The reaction O-H* + Ru(EtCp)2 → O-Ru(EtCp)* + EtCpH (Ru(EtCp)2 = bis(ethylcyclopentadienyl)ruthenium) at a full inhibitor layer of benzotriazole (bound by benzotriazole + OH* → C6H4N3* + H2O; 2.1 per nm²) on amorphous SiO2 with 4.1 OH per 100 Å² of surface (surface cell area 1.45 nm²) was studied in ωB97M-V//r2SCAN+rVV10 (remark: not checked against measurements; an unconfirmed saddle; one patch of a glass that a learned potential made; the slab has a lower form), where its transition-state level, with the zero of energy at the separated reactants equals 1.58 eV and its E_a from the adsorbed state equals 2.77 eV.